Compound  Symmetry  System  Functional  Remark  Result
NbW3  Cmcm  -  WC  -  density of states within about 0.2 eV of the Fermi level 0.361 states/eV per atom
Ti2TaMo3  P3m1  -  EAM (force field)  -  elastic constant C44 62.39 GPa; Poisson's ratio (Hill average) 0.310; longitudinal speed of sound in a polycrystal 5.443 km/s; transverse speed of sound in a polycrystal 2.858 km/s; elastic Debye temperature 372.4 K
BaMg2Sb2  P-3m1  -  PET-OMat-S (machine-learned potential)  -  mean lattice thermal conductivity at 300 K 4.520 W/(m K); lattice thermal conductivity across the c axis at 300 K 4.597 W/(m K); lattice thermal conductivity along the c axis at 300 K 4.365 W/(m K); mean lattice thermal conductivity at 300 K with a single isotope of each element 4.585 W/(m K)
AgAuN4Te2  P-1  +0.75% uniaxial deformation along [010]  r²SCAN+D3(BJ)-ATM+SOC  -  calculated smallest direct gap 0.925 eV
MnGa  Pm-3m  -  r²SCAN+SOC  -  magnetic moment 1.73 μB/atom
HgNaO4Sb  I-4  -  mBJ  -  calculated smallest direct gap 3.195 eV
O11V2W2  R-3m  lattice fixed to that of Ta2W2O11  r²SCAN+D3(BJ)  -  calculated smallest direct gap 0.911 eV
CGe2Si5  I-42m  -  PET-MAD-S 1.6 (machine-learned potential)  -  formation energy 0.12 eV/atom
Sn5STe4  C2/m  -  GGA-PBEsol  -  volume 29.4 Å³/atom
FeMn4  I4/m  -  SevenNet-0 (machine-learned potential)  not the ground state  formation energy 0.00 eV/atom
S2SeZn3  P3m1  biaxially strained by +1.5% in the (0001) plane  PET-OMAD-S+D3(BJ) (machine-learned potential)  -  volume 20.0 Å³/atom
Ir4MgY  F-43m  -  GGA-PBEsol  -  Poisson's ratio (Hill average) 0.352; longitudinal speed of sound in a polycrystal 4.630 km/s; transverse speed of sound in a polycrystal 2.211 km/s; elastic Debye temperature 288.6 K
Al2As3Ga5P4  R3m  -  PET-OMAD-S (machine-learned potential)  -  elastic constant C44 35.66 GPa; Poisson's ratio (Hill average) 0.264; Vickers hardness (empirical estimate) 6.181 GPa; longitudinal speed of sound in a polycrystal 5.523 km/s; transverse speed of sound in a polycrystal 3.126 km/s; elastic Debye temperature 373.5 K
ordered In2SnTe0.5S0.5  I-4  lattice fixed to that of Ga4Sn2TeS  MN15  -  calculated smallest direct gap 2.153 eV
CLiSc  F-43m  +1% uniaxial deformation along [111]  LDA  -  energy relative to the unstrained cell 0.468 meV/atom; uniaxial stress, positive in tension 1.306 GPa
Si2Sn  P4/nmm  -  GGA-PBEsol  -  resistivity at 300 K 15.7 μΩ cm
AsCu2LiS4  I-42m  -  SevenNet-0 (machine-learned potential)  -  lowest optical phonon at the zone centre (negative if imaginary) 65.19 cm⁻¹
BaInZnGa2  F222  -  HSE06  -  calculated band gap 0.00 eV
Ba2Bi3PZn4  C222  -  MACE-MPA-0 (machine-learned potential)  doubtful: it relaxed to a cell whose proportions differ from the given one's by over 8%  formation energy -0.37 eV/atom
Au2CsPSe4  I222  at 1.5 GPa  GGA-PBEsol  -  volume 27.3 Å³/atom
L11 CuPt  -  -  N12-SX  -  calculated band gap 0.00 eV
HfSiTi  P4/nmm  +0.8% uniaxial deformation along [110]  r²SCAN  -  lowest optical phonon at the zone centre (negative if imaginary) 107.1 cm⁻¹
ordered LaMn2Al0.5Ga1.5C  I4mm  -  r²SCAN  -  density 6.487 g/cm³; mean distance to the nearest neighbour 2.365 Å; lattice constant a 5.818 Å; lattice constant c 11.46 Å; mean distance from Al to its 4 nearest neighbours 2.583 Å; mean distance from Ga to its 4 nearest neighbours 2.577 Å
Hf4S5Te3  P3m1  -  LDA  -  density of states within about 0.4 eV of the Fermi level 0.277 states/eV per atom
ordered Cd0.5Hg0.5Sb2S4  C2/m  -  rVV10  -  volume 25.4 Å³/atom
AlAuZr  P63/mmc  -1.5% uniaxial deformation along [11-20]  HSE06  -  calculated band gap 0.00 eV
AsIn6P3Sb2  P3m1  -1% uniaxial deformation along [1-100]  r²SCAN  -  lattice constant a 4.322 Å; lattice constant c 21.44 Å; density 5.231 g/cm³; mean distance to the nearest neighbour 2.611 Å; shortest distance from In to its first shell of neighbours 2.550 Å; longest distance from In to its first shell of neighbours 2.829 Å
HfSe2TaTe2  P2/m  -  LAK  -  density of states within about 0.2 eV of the Fermi level 0.424 states/eV per atom
PV  P63/mmc  starting from the wurtzite structure  r²SCAN  -  density of states within about 0.2 eV of the Fermi level 0.827 states/eV per atom; mean Fermi velocity 2.250 10⁵ m/s; Drude plasma energy (mean over directions) 3.026 eV; Drude plasma energy (in the basal plane) 2.249 eV; Drude plasma energy (along c) 4.165 eV; resistivity times mean free path, ρλ (mean over directions) 15.30 10⁻¹⁶ Ω m²
As4FeIr3Rb2  C222  -  GGA-PBEsol  doubtful  energy of mixing from RbIr2As2 and RbFe2As2 in the I4/mmm structure -21.38 meV/atom
InPd2Zn  Fm-3m  -  GGA-PBEsol  -  volume 15.5 Å³/atom
V4ZnGeC2  P-6m2  -  rSCAN  -  formation energy -0.50 eV/atom